formula	space group	system	theory	remark	electron effective mass m* [m_e]	experimental value
LaSb3O9	C222_1	-	PBEsol	-	0.50	-
LiAsCr4O8	Imm2	-	PBE	-	0.90	-
ordered W0.5Mo0.5O3	P2_1/m	-	WC	-	0.49	-
ScPb2TaO6	Pmm2	-	PBEsol	-	0.34	-
Ba2ZrPbO6	P4/mmm	+3% uniaxial strain along [001]	GLLB-SC	-	0.25	-
PbSbS2Br	C2/m	+2% uniaxial strain along [100]	PBEsol	-	0.31	-
Sr3CaSe4	Cmmm	-	r²SCAN	doubtful	0.40	-
TiMnO4	Pmn2_1	-	PBEsol	not the ground state; doubtful	3.56	-
YSc2AlN4	Cccm	-	r²SCAN	doubtful	0.29	-
NaHZnSiO4	P2_12_12_1	biaxial ε_∥ = +0.75%, (100) plane	PBE+D3(BJ)	-	0.44	-
AsTaO4	Cmmm	pressurized to 1.5 GPa	PBEsol	-	0.30	-
ordered Ge1.5Si1.5N4	R3	-	PBEsol	-	0.36	-
TiSi3O8	C2/m	-	PBE	doubtful	2.49	-
HfZr2SnO8	P-4m2	-	PBE	-	0.45	-
InF3 (indium fluoride)	Pm-3m	(110) plane strained biaxially by -3%, remaining dimensions unchanged	PBE	-	0.42	-
Cs2MnSnTe4	Fddd	+1.2% axial strain in the [010] direction	PBE	-	0.35	-
BaAl2ZrO6	R32	-	rev-vdW-DF2	-	0.88	-
InAlO3	I4/mcm	-	PBEsol	-	0.22	-
MoSeTe	-	ultrathin sheet, uniaxial ΔL/L_0 = +0.75% along the in-plane direction orthogonal to a shortest lattice vector	rSCAN	-	0.55	-
InI (indium(I) iodide)	-	ultrathin sheet, uniaxial strain of +1% in the sheet plane, transverse to the shortest primitive vector, no Poisson relaxation	LDA	-	0.20	-
Ba3MgNb2O9	P-3m1	-	PBEsol	-	0.72	-
Al3As2Sb	I-4m2	-0.75% uniaxial strain along [001]	PBE+D3(BJ)	doubtful	0.15	-
ordered Sn0.75Si0.25O2	Cmmm	-	GLLB-SC	-	0.27	-
Sr3ZrTi2O9	P-3m1	+3% uniaxial deformation along [0001], cell otherwise fixed	LDA	-	0.55	-
cubic barium titanate	-	-1% axial strain in the [001] direction	GLLB-SC	-	0.74	BaTiO3 (P4mm): electron mass 6.5 m_e (n-type)
AlB5P6	Cm	-0.8% axial strain in the [100] direction	GFN1-xTB (tight binding)	-	0.47	-
TaVMoO8	Cm	-	r²SCAN	-	1.23	-
ordered Hf0.4Zr0.6O2	I4/mmm	biaxial ε_∥ = +0.75%, (001) plane	PBE	-	0.93	-
Rb3NaMg4F12	Im-3m	+2.25% biaxial strain in the (111) plane	PBE	-	0.50	-
β-quartz germanium dioxide	-	pressurized to 4 GPa	MS2	-	0.39	-
SnSSe	Cm	biaxial ε_∥ = +1%, (001) plane	LDA	-	0.36	-
LaBiAl2O6	P4_2/mcm	-	vdW-DF-cx	-	0.48	-